## intermetallic RuZn3 in I4/mmm
r2SCAN meta-GGA results
shear modulus: 72 GPa
Young's modulus: 187 GPa

## rhombohedral BiAlO3
a fit to the RPA's screening (on r2SCAN's bands) results
inverse range of the screening: 1.42 Å⁻¹

## Gd5Rh11 in P3m1
r2SCAN meta-GGA results
remark: the magnetic order is undecided
net magnetic moment: 2.18 μB per atom

## thorium telluride (ThTe3) in P2_1/m
r2SCAN+D4 results
formation energy: -1.16 eV per atom

## calcium magnesium cadmium oxide (Ca3MgCdO5) in Cm
r2SCAN meta-GGA results
density: 4.39 g/cm³
energy above competing phases: 57 meV/atom
cohesive energy: 5.05 eV/atom

## palladium oxide (PdO2) in Pnnm
r2SCAN meta-GGA results
net magnetic moment: 0.00 μB per atom

## Cd in P6_3/mmc, face: (0 0 1)
r2SCAN+rVV10 results
mean surface energy of the equilibrium shape: 0.60 J/m²
flatness of the equilibrium shape: 1.43
elongation of the equilibrium shape: 1
formation energy of a 5 nm particle: 0.116 eV per atom
share of the equilibrium shape on {0001}: 38 %
experiment: Cd (phase not stated): mean surface energy = 0.67 J/m² (573 K)

## Mg2ZnBeSe4 in I-4
r2SCAN meta-GGA results
formation energy: -1.15 eV per atom

## Sc2IF5 in P4/mmm
r2SCAN meta-GGA results
bulk modulus: 75 GPa

## Cd2Zn2PSe2Br in P1
r2SCAN+rVV10 results
volume: 25.5 Å³ per atom

## Na7Mg8CdOF23 in Pm, (100)-oriented surface
r2SCAN+rVV10 results
surface energy: 0.90 J/m²

## ordered Rb0.75Li0.25MgTeBr in P-43m
r2SCAN+rVV10 results
net magnetic moment: 0.00 μB per atom

## lithium barium strontium oxide (LiBa23Sr6O30) in P1
PBE0 results
volume: 20.2 Å³ per atom

## hafnium gallium antimonide (HfGaSb) in P4/nmm
r2SCAN+rVV10 results
volume: 21.0 Å³ per atom

## Ca6Ga2As2Se5 in R-3m
r2SCAN+rVV10 results
net magnetic moment: 0.00 μB per atom

## silver copper tantalum selenide (AgCu2TaSe4) in Pma2
r2SCAN meta-GGA results
density: 6.11 g/cm³
energy above competing phases: -3 meV/atom
cohesive energy: 4.16 eV/atom